First-principles data

VSn2TaTe7Se in Pm, external pressure of 2 GPa by rev-vdW-DF2 -> 589 nm reflectivity 49.35 %, 589 nm refractive index 2.918, extinction coefficient k at 589 nm 2.774, 193 nm refractive index 1.145, extinction coefficient k at 193 nm 2.082
WSn4C5 in P3m1 by r²SCAN -> 589 nm reflectivity 28.94 %, 589 nm refractive index 3.115, extinction coefficient k at 589 nm 0.776, 193 nm refractive index 2.269, extinction coefficient k at 193 nm 2.204
NbWAu8 in P4/m by SCAN -> 589 nm reflectivity 49.12 %, 589 nm refractive index 3.697, extinction coefficient k at 589 nm 2.647, 193 nm refractive index 1.361, extinction coefficient k at 193 nm 2.248
HgGeSe in P21/m by WC -> 589 nm reflectivity 67.18 %, extinction coefficient k at 589 nm 4.880, 193 nm refractive index 0.940, extinction coefficient k at 193 nm 1.610